Simulation summary

In3Al4As5Sb2 in Cm, Cd substituting for In (site 2 of 3), 1 in 9
functional: DFT-r2SCAN
lattice constant a: 7.336 Å
lattice constant b: 4.235 Å
lattice constant c: 24.47 Å
mean distance from the doped site to its 4 nearest neighbours: 2.626 Å
change in volume per atom: -0.191 %

Zr3Ir in Pm-3n
functional: DFT-r2SCAN
lattice constant a: 5.405 Å
density: 9.801 g/cm³
mean distance to the nearest neighbour: 2.782 Å
mean distance from Zr to its 14 nearest neighbours: 3.140 Å

Zn2AcPN4 in I-42m, substitutional C on the N site, 1 in 16
functional: DFT-r2SCAN
lattice constant a: 5.306 Å
lattice constant c: 7.151 Å
mean distance from the doped site to its nearest neighbour: 1.765 Å
change in volume per atom: 0.808 %

rubidium triiodide (RbI3) in Pnma, substitutional Cs on the Rb site, 1 in 8
functional: DFT-r2SCAN
lattice constant a: 10.95 Å
lattice constant b: 6.770 Å
lattice constant c: 9.989 Å
mean distance from the doped site to its 10 nearest neighbours: 4.008 Å
change in volume per atom: 1.138 %

Hg3Zn3S4Se2 in Pmm2, As substituting for S (site 1 of 4), 1 in 8
functional: DFT-r2SCAN
lattice constant a: 4.005 Å
lattice constant b: 4.049 Å
lattice constant c: 17.65 Å
mean distance from the doped site to its 4 nearest neighbours: 2.409 Å
change in volume per atom: 0.944 %

Zn6MgS7 in R3m, substitutional N on the S site (site 7 of 7), 1 in 21
functional: DFT-r2SCAN
lattice constant a: 3.801 Å
lattice constant c: 65.43 Å
mean distance from the doped site to its 4 nearest neighbours: 1.991 Å
change in volume per atom: -2.508 %

In5Rh6La in Cmmm
functional: DFT-r2SCAN
lattice constant a: 4.542 Å
lattice constant b: 13.67 Å
lattice constant c: 6.754 Å

IrSn in P-3m1, Pt substituting for Ir, 1 in 18
functional: DFT-r2SCAN
lattice constant a: 3.996 Å
lattice constant c: 5.627 Å
mean distance from the doped site to its 8 nearest neighbours: 2.756 Å
change in volume per atom: 0.218 %

Ta2Mo2C3 in P-1
functional: DFT-r2SCAN
lattice constant a: 3.096 Å
lattice constant b: 5.355 Å
lattice constant c: 5.368 Å

VMo3S3Se5 in P3m1
functional: r2SCAN+rVV10
lattice constant a: 3.261 Å
lattice constant c: 25.46 Å

LaPdCd in P31m, Au substituting for Pd (next to 3 Cd and 6 La), 1 in 9
functional: DFT-r2SCAN
lattice constant a: 7.779 Å
lattice constant c: 4.131 Å
mean distance from the doped site to its 9 nearest neighbours: 3.118 Å
change in volume per atom: 0.615 %

In8AuPd6 in R-3
functional: DFT-r2SCAN
lattice constant a: 7.884 Å
lattice constant c: 16.56 Å
density: 9.804 g/cm³
mean distance to the nearest neighbour: 2.739 Å
shortest distance between two atoms: 2.727 Å

Ti2Ni2Sn in P42/mnm
functional: DFT-r2SCAN
lattice constant a: 6.766 Å
lattice constant c: 6.413 Å
density: 7.507 g/cm³
mean distance to the nearest neighbour: 2.524 Å
shortest distance between two atoms: 2.445 Å

MoW3O12 in Pmm2
functional: DFT-r2SCAN
lattice constant a: 5.311 Å
lattice constant b: 10.62 Å
lattice constant c: 3.979 Å

Fe6MgP4 in P-6m2, substitutional As on the P site (6-fold site), 1 in 12
functional: DFT-r2SCAN
lattice constant a: 6.544 Å
lattice constant c: 3.341 Å
mean distance from the doped site to its 6 nearest neighbours: 2.327 Å
change in volume per atom: 1.034 %

Li2ZnGeSe4 in Pc, S substituting for Se (site 3 of 4), 1 in 16
functional: DFT-HSE06
lattice constant a: 6.585 Å
lattice constant b: 6.872 Å
lattice constant c: 10.54 Å
mean distance from the doped site to its 4 nearest neighbours: 2.377 Å
change in volume per atom: -0.993 %

Ac2SH4 in R-3m
functional: DFT-PBEsol
lattice constant a: 4.152 Å
lattice constant c: 22.44 Å

ZrCo2Si2 in I4/mmm, substitutional Ir on the Co site, 25% Ir
functional: DFT-r2SCAN
lattice constant a: 3.781 Å
lattice constant c: 9.703 Å
mean distance from the doped site to its 4 nearest neighbours: 2.327 Å
change in volume per atom: 4.420 %

FeSi-type ruthenium monosilicide in P213, substitutional Ca on the Ru site, 1 in 16
functional: DFT-r2SCAN
lattice constant a: 4.742 Å
mean distance from the doped site to its 13 nearest neighbours: 2.791 Å
change in volume per atom: 2.311 %

Ta3S5 in P1, Cl substituting for S (site 7 of 10), 1 in 20
functional: DFT-r2SCAN
lattice constant a: 5.789 Å
lattice constant b: 7.172 Å
lattice constant c: 7.902 Å
mean distance from the doped site to its 3 nearest neighbours: 2.529 Å
change in volume per atom: 0.283 %

W2ReS6 in Cm
functional: r2SCAN+D3(BJ)
lattice constant a: 16.41 Å
lattice constant b: 3.200 Å
lattice constant c: 6.394 Å
density: 7.697 g/cm³
mean distance to the nearest neighbour: 2.393 Å
β of the conventional cell: 106.5 °

AlGa3N4 in Cm
functional: DFT-r2SCAN
lattice constant a: 11.66 Å
lattice constant b: 3.167 Å
lattice constant c: 5.483 Å
density: 5.429 g/cm³
mean distance to the nearest neighbour: 1.919 Å
β of the conventional cell: 118.0 °

4H-tin disulfide, substitutional Te on the Sn site, 1 in 18
functional: r2SCAN+D3(BJ)
lattice constant a: 3.668 Å
lattice constant c: 11.92 Å
mean distance from the doped site to its 6 nearest neighbours: 2.656 Å
change in volume per atom: 0.474 %

Co3FeSc2 in R-3m
functional: DFT-r2SCAN
lattice constant a: 4.966 Å
lattice constant c: 11.71 Å